PBEsol predicts that the band of the skeletal bend at C bonded to three C and Ru (mixed with the skeletal bend at Ru bonded to five C and two O; the 4th highest in wavenumber of 4 such; one mode per cell) at the reacting site after the step O-H* + Ru(EtCp)(dmpd) → O-Ru(dmpd)* + EtCpH (dmpd = 2,4-dimethylpentadienyl) on α-cristobalite SiO2(101) with 4.9 single silanols per nm² (1.6 nm² cell) (remark: not checked against measurements; the product may have lower forms) has an IR intensity per cell from the dynamic dipole normal to the surface of 0.0 km/mol.